Q: What does r2SCAN-D4//ωB97X-D3(BJ) give for dissociative electron attachment to gas-phase HfOI yielding HfO⁻ + I (remark: not checked against measurements; includes a large, rough spin-orbit shift)?
A: The thermochemical threshold energy at 0 K is 2.30 eV.

Q: What does r2SCAN with HSE06 band edges give for a Ti_Li center in ferroelectric lithium niobate (remark: such peaks were too low in GaN; this method missed its lab check on levels)?
A: The emission peak if radiative (hole capture at charge +2) is 3.15 eV.

Q: What does r2SCAN+rVV10 give for an unsupported 8-cation-layer HfO₂ (100) slab cleaved from the tetragonal P42/nmc phase (orientation given for a 3.6 × 3.6 × 5.2 Å bulk cell, each surface carrying 2 adsorbed H₂O per 37 Å²) (remark: not checked against measurements)?
A: The energy relative to the bulk monoclinic (P21/c) phase and free H2O at 0 K is 208.1 meV per cation and the energy of the crystal that it was cut from relative to the bulk monoclinic (P21/c) phase is 127.8 meV per cation.

Task: estimate the r2SCAN meta-GGA result for a Zn atom (neighbours O at 1.90, 1.92 and 1.94 Å; nearest metal In at 2.64 Å; 3.81 Å from the defect) at an O vacancy (charge +1; the missing O was bonded to 3 In and 1 Zn; nearest metals In at 2.3 Å, In at 2.4 Å, Zn at 2.5 Å, In at 2.8 Å and Ga at 3.0 Å) in amorphous In-Ga-Zn-O (In:Ga:Zn = 2:1:3) (remark: not checked against measurements; a learned potential made the glass; the isotropic part lacks core polarization; this form is never the stable one in HSE06).
Answer: isotropic ⁶⁷Zn hyperfine coupling 21.5 MHz, principal ⁶⁷Zn hyperfine value (smallest in size) 8.0 MHz, principal ⁶⁷Zn hyperfine value (middle in size) 15.0 MHz and principal ⁶⁷Zn hyperfine value (largest in size) 41.5 MHz

Q: What does RPBE//rev-vdW-DF2 give for cyclo[CH₂CHCHCHCHCHCHCH]* → cyclo[CCHCH₂CHCHCHCHCH]* + H* on Cu(111)?
A: The activation barrier from the adsorbed reactant is 1.61 eV.

Q: What does r2SCAN meta-GGA give for tetragonal (P42/nmc) Hf0.5Zr0.5O2 with Al on 6.25% of the cation sites and compensating vacancies on 1.56% of the O sites (clamped to the polar phase's (111) plane at +2% biaxial strain, in its own lowest orientation, one quasi-random Hf15Zr15Al2O63 cell) (remark: not checked against measurements; the tetragonal cell is distorted, and is tetragonal only on average)?
A: The mean optical permittivity is 4.73.

Task: estimate the ωB97M-V/SMD//B3LYP-D4 with no outer waters result for the aqueous [FeF₂(OH)(H₂O)]⁻ ion (distorted tetrahedral, quintet).
Answer: HOMO energy -7.690 eV, LUMO energy (may be a diffuse state) 0.725 eV, continuum solvation energy -332.1 kJ/mol and dipole moment (about the center of mass) 8.32 D

Task: estimate the rev-vdW-DF2//r2SCAN+rVV10 result for N2O adsorbed on Ge(100)-(2×1), with one H on each dimer atom (coverage 0.78 per nm², intact) (remark: not checked against measurements).
Answer: adsorption energy (negative if bound) -0.15 eV

Q: What does r2SCAN with semicore states give for an O atom (bonded to 1 In, 1 Ga and 2 Zn at 1.85 to 2.18 Å) in amorphous InGaZnO4 (defect-free, quenched sample 6) (remark: such values missed their lab check; a learned potential made the glass)?
A: The quadrupole coupling C_Q of ¹⁷O is -2.57 MHz.

Task: estimate the LAK on r2SCAN geometries result for an O atom (bonded to 3 Ga; 3.28 Å from the defect) at interstitial H (charge +1; as a hydroxyl; nearest metals Ga at 2.5 Å, Ga at 2.7 Å, Ga at 2.8 Å, Ga at 2.8 Å and Ga at 2.8 Å) in a-Ga₂O₃ (remark: such values missed their lab check; a learned potential made the glass).
Answer: quadrupole coupling C_Q of ¹⁷O 4.99 MHz

Task: estimate the PBEsol on r2SCAN geometries result for the model's only Ru atom bonded to nine Ru, one Hf and one O in the electrode in a stack of amorphous HfO2 between Ru(0001) electrodes (remark: atoms' shifts narrowly missed their lab check; one small model of the interface; the stack has a lower, rebuilt form).
Answer: initial-state Ru 3d binding-energy shift (relative to the mean line inside the electrode) -0.10 eV

Q: What does HSE06 hybrid DFT give for an Agᵢ center in rutile tin dioxide (remark: a lower state may be missing; less sure for a partly filled d or f shell; the host's gap may be too narrow; this method missed its lab check)?
A: The transition level above valence band (+3/+2) is 0.33 eV, the transition level below conduction band (+3/+2) is 2.53 eV, the transition level above valence band (+2/+1) is 1.25 eV and the transition level below conduction band (+2/+1) is 1.61 eV.

Q: What does LAK + Boltzmann transport with a constant mean free path give for LaRhIn in P-62m (r²SCAN geometry) (remark: not checked against measurements)?
A: The transverse orbital magnetoresistance Δρ/ρ (averaged over three axes, with field times mean free path at 100 T nm) is 3.1 %, the transverse orbital magnetoresistance Δρ/ρ (averaged over three axes, with field times mean free path at 1000 T nm) is 67 %, the longitudinal orbital magnetoresistance Δρ/ρ (averaged over three axes, with field times mean free path at 100 T nm) is 1.8 % and the longitudinal orbital magnetoresistance Δρ/ρ (averaged over three axes, with field times mean free path at 1000 T nm) is 31 %.

Q: What does ωB97M-V//ωB97X-D3(BJ) give for gaseous SiH2Et (name: ethyldihydridosilicon)?
A: The Si 3p share of the orbital emptied by vertical ionization is 77 %, the Si 3s share of the orbital emptied by vertical ionization is 8 %, the H 1s share of the orbital emptied by vertical ionization is 6 %, the C 2p share of the orbital emptied by vertical ionization is 6 % and the root-mean-square radius of the orbital emptied by vertical ionization is 1.7 Å.

Q: What does scalar-relativistic LDA give for the beryllium–silicon neutral-atom pair in isolation (lowest electronic state found, unrestricted calculation) (remark: unlike r2SCAN's)?
A: The net number of unpaired spins (1.2 Å apart) is 0.00.

Task: estimate the CCSD(T)//PBE0-D3(BJ) result for the gas-phase reaction Si(iBu)(NMe2)3 → SiH(NMe2)3 + Me2C=CH2 (remark: not checked against measurements).
Answer: reaction enthalpy at 298 K 105.8 kJ/mol